The (210) surface plane of AsIr2 (#225) was studied in r2SCAN+rVV10, where its γ_surf equals 1.95 J/m2.

Within DFT-r2SCAN, Mg3BeGa8Te16 (P-4) is found to have a K_0 of 32 GPa.

Within DFT-r2SCAN, the (4-3-11) surface plane of Pt4Y3 (#148) is found to have a γ_surf of 1.28 J/m2.

Within DFT-r2SCAN, AsMo8Si15 (#99) is found to have a crystal density of 6.48 g cm⁻³, a formation energy ΔE_cp relative to the most competing phases of 34 meV per atom, an E_coh of 5.34 eV atom⁻¹ and a density of states at the Fermi energy of 0.15 per eV per atom.

Within DFT-r2SCAN, the (110) surface plane of AlBaO6PbSb (#216) is found to have an ionization potential of 5.78 eV.

Within DFT-r2SCAN, Cs2CeO3 (Cmc21) is found to have a volume of 24.1 Å³/atom.

The (310) surface plane of MgSe3Zn2 (#36) was studied in DFT-r2SCAN, where its γ_surf equals 0.41 J/m2.

La2ThTe3 (Immm) was studied in RPBE, where its energy of hydrogen adsorption with the revised Perdew–Burke–Ernzerhof (RPBE) functional equals -0.22 eV.

A neutral Cd vacancy in Cs4Cd6S9 (P1) (Cd-rich) was studied in r2SCANh, where its E_f equals 2.01 eV.

Within DFT-HSE06, Al2CuF15In2 (#14) is found to have a theoretical direct band gap of 3.69 eV and a theoretical SOC-corrected band gap of 3.66 eV.

The (0001) surface plane of GaTb2Tc3 (#166) was studied in RPBE, where its energy of oxygen adsorption with the revised Perdew–Burke–Ernzerhof (RPBE) functional equals -1.02 eV, its energy of nitrogen adsorption with the revised Perdew–Burke–Ernzerhof (RPBE) functional equals -1.30 eV and its ΔE_N* − ΔE_O* (RPBE) equals -0.29 eV.

MgSi20As24 (C2/m) was studied in a learned potential, on slabs that it relaxed and DFT didn't, where its ⟨γ⟩_Wulff (MLIP-relaxed slabs, not DFT-relaxed) equals 0.40 J/m2, its fractional contribution of the dominant facet family to the Wulff surface area, using MLFF-relaxed rather than DFT-relaxed slabs equals 51 %, its equilibrium crystal shape (ECS) flatness (slabs relaxed by ML potential, not DFT) equals 2.96, its elongation of the equilibrium crystal shape from slabs relaxed with a machine-learned potential rather than DFT equals 1.76 and its Wulff particle sphericity Ψ (surface slabs relaxed by a machine-learning force field, not DFT) equals 0.65.

The (201) surface plane of C4Hf3W (#65) (slab: large) was studied in RPBE, where its energy of hydrogen adsorption with the revised Perdew–Burke–Ernzerhof (RPBE) functional equals 0.11 eV.

The point defect He_i in STa2 (#13) was studied in DFT-r2SCAN (remark: in a cell of 18 atoms), where its single-atom helium binding energy in the host equals -1.48 eV and its change in cell volume induced by one extra helium atom equals 7.0 Å3.

AsO2 (#4) was studied in DFT-HSE06, where its theoretical E_gap equals 5.20 eV.

AsCa2MoO12PTh (#109) was studied in DFT-HSE06, where its theoretical direct band gap equals 5.62 eV.